DFT results

formula; symmetry; case; method; remark; result; experiment
SrZrAs2; R-3m; -; rev-vdW-DF2; doubtful: it includes the strain energy of another functional's geometry; heat of formation -1.2 eV atom⁻¹; -
ordered Ga₀.₅Al₀.₅N; P3m1, no. 156; P3m1 ordered phase, 17% dissimilar pairs; PBE; -; "lattice constant a 3.173 Å; unit-cell edge length c 15.41 Å; density ρ 4.625 g/cm3; avg. NN distance r_NN 1.926 Å"; -
CuCo; P3m1, no. 156; -; LDA; doubtful: it includes the strain energy of another functional's geometry; heat of formation 0.1 eV atom⁻¹; -
ordered Cd₀.₅Zn₀.₅O; I4₁/amd, no. 141; -; optB88-vdW; -; heat of formation -1.6 eV atom⁻¹; -
GeSiN₂O; Cm, no. 8; under biaxial strain of -1% in the (001) plane; CHGNet 0.3.0+D3(BJ) (machine-learned potential); -; average volume per atom 12 Å³/atom; -
V2CN; P4/mmm; -; vdW-DF-C09; -; average volume per atom 9 Å³/atom; -
Na₂SiMoO₆; R-3, no. 148; -; PBE; doubtful: it includes the strain energy of another functional's geometry; heat of formation -2.1 eV atom⁻¹; -
Rh2O3(II)-type In₂O₃; -; -; PBE; -; heat of formation -1.5 eV atom⁻¹; In2O3 (C-M2O3 type, Ia-3): formation enthalpy -926 kJ/mol (298 K)